First-principles data

An O atom (bonded to 1 In and 2 Ga at 1.86 to 2.23 Å) in a-InGaZnO4 model prepared by cooling at 270 K/ps (quenched sample no. 3, free of defects) was studied in r²SCAN with semicore states (remark: such values missed their lab check; a learned potential made the glass), where its C_Q(¹⁷O) equals 5.41 MHz.